Calculated properties

harmonic transition-state theory on RPBE//rev-vdW-DF2 run on CH3O* dissociation to HCHO* + H* at the (100) surface of iridium finished: log10(k_f/s⁻¹) at 200 °C = 7.9, log10(k_f/s⁻¹) at 300 °C = 8.8, log10(k_f/s⁻¹) at 400 °C = 9.4, log10 of the reverse rate coefficient in s⁻¹ per surface site at 300 °C, for unit coverages of the reacting species = 6.3
harmonic transition-state theory on r2SCAN+rVV10//rev-vdW-DF2 run on elementary step Rh(hfac)* + O* → Rh* + CF3C(O)2CHC(CF3)O* on the Rh(100) surface, hfac: hexafluoroacetylacetonate (remark: the same calculation in rev-vdW-DF2 missed its lab check on barriers; a bond is so stretched that an adsorbate may be little more than its pieces; the saddle is only one stage's, and another may be higher; the barrier may be too low, as DFT didn't follow the whole path; the barrier may be far too high, as the path may not begin at the reactant's lowest pose; DFT didn't follow the whole path) finished: log10 of the forward reaction rate per site in s⁻¹ at unit coverages and 200 °C = -5.1, log10 of the forward reaction rate per site in s⁻¹ at unit coverages and 300 °C = -2.1, log10 of the forward reaction rate per site in s⁻¹ at unit coverages and 400 °C = -0.1
harmonic transition-state theory on r2SCAN+rVV10//rev-vdW-DF2 run on dissociation of adsorbed MoO2I2 into adsorbed MoOI2 and O on O-precovered Mo(110) (10.7 O atoms per nm²), 1.12 nm² cell (remark: the same calculation in rev-vdW-DF2 missed its lab check on clean surfaces' barriers; the layer rearranges into a higher form than its reference, and a lower one may exist; it may split as it lands; the layer has a lower arrangement that the search missed; the barrier may be far too high, as the path may not begin at the reactant's lowest pose) finished: log10(k_f/s⁻¹) at 200 °C = 5.2, log10(k_f/s⁻¹) at 300 °C = 6.5, log10(k_f/s⁻¹) at 400 °C = 7.4
harmonic transition-state theory on r2SCAN+rVV10//rev-vdW-DF2 run on dissociation of adsorbed CO into C and O adatoms on Ru(0001) with 11.8 preadsorbed F atoms per nm², 1.02 nm² cell (remark: the same calculation in rev-vdW-DF2 missed its lab check on clean surfaces' barriers; the barrier may be far too high, as the path may not begin at the reactant's lowest pose) finished: log10(k_f/s⁻¹) at 200 °C = -27.8, log10(k_f/s⁻¹) at 300 °C = -20.9, log10(k_f/s⁻¹) at 400 °C = -16.0, log10 of the reverse rate coefficient in s⁻¹ per surface site at 300 °C, for unit coverages of the reacting species = -5.7, decadic logarithm of the reactive sticking coefficient at 300 °C in the absence of blocking by the layer = -24.3
harmonic transition-state theory on optB88-vdW//rev-vdW-DF2 run on CH3NH(a) → CH2NH(a) + H(a) on the Al-terminated (100) face of NiAl (remark: the same calculation in rev-vdW-DF2 missed its lab check on barriers; the barrier may be too low, as DFT didn't follow the whole path) finished: log10(k_f/s⁻¹) at 200 °C = 2.1, log10(k_f/s⁻¹) at 300 °C = 4.0, log10(k_f/s⁻¹) at 400 °C = 5.3, log10 of the reverse rate coefficient in s⁻¹ per surface site at 300 °C, for unit coverages of the reacting species = 1.1
harmonic transition-state theory on RPBE//rev-vdW-DF2 run on the reaction Hf(NH)Br4* → Hf(HBr)NBr3* on Hf/N-terminated HfN(100) (remark: no saddle was found on the path) finished: log10(k_f/s⁻¹) at 200 °C = -9.0, log10(k_f/s⁻¹) at 300 °C = -4.9, log10(k_f/s⁻¹) at 400 °C = -2.0